DFT results

[HSE] hexagonal TaCoIr (#194): cell volume per atom = 13.6 A^3/atom
[r²SCAN] trigonal CaInVF₆ (#149), +2% uniaxial strain along [0001]: cell volume per atom = 17.8 A^3/atom
[PET-OMAD-S+D3(BJ) (machine-learned potential)] monoclinic C₂H₆Mg (#14): cell volume per atom = 7.9 A^3/atom
[r²SCAN] orthorhombic MgSn₂Se₃ (#71): cell volume per atom = 25.3 A^3/atom
[r²SCAN] monoclinic Sc₄As₂SbSe (#10), +3.6% biaxial strain in the (001) plane: cell volume per atom = 22.8 A^3/atom
[rev-vdW-DF2] GeSe3 (P21/m), -0.8% biaxial strain in the (001) plane: cell volume per atom = 24.5 A^3/atom
[HSE] V4WCr3N4 (Amm2): cell volume per atom = 9.8 A^3/atom
[EAM (force field)] tetragonal Ti₃Cu₅ (#123) (remark: doubtful: it relaxed to a cell whose proportions differ from the given one's by over 8%): cell volume per atom = 14.1 A^3/atom
[MACE-MPA-0 (machine-learned potential)] orthorhombic Ta₅Mo (#65), at 4 GPa: cell volume per atom = 17.5 A^3/atom
[rev-vdW-DF2] monoclinic HfTaTeSSe₂ (#12), -0.8% biaxial strain in the (010) plane: cell volume per atom = 23.8 A^3/atom
[HSE] orthorhombic MgSc₂SnN₄ (#25): cell volume per atom = 13.2 A^3/atom
[r²SCAN] rhombohedral TiRuNiSi₃ (#160): cell volume per atom = 14.7 A^3/atom
[GGA-PBEsol] rhombohedral YIn₅AlN₇ (#160): cell volume per atom = 12.2 A^3/atom
[HSE] monoclinic Ti₃Pt₂Ni (#11) (remark: doubtful: it relaxed to a cell whose proportions differ from the given one's by over 8%): cell volume per atom = 15.1 A^3/atom
[GGA-PBEsol] cubic Rh₄Co₄Hg₄Al₃Ga (#215), at 3 GPa: cell volume per atom = 14.0 A^3/atom
[HSE] orthorhombic Sr₄In₂Hg₆Sn₃Ge₅ (#42): cell volume per atom = 26.5 A^3/atom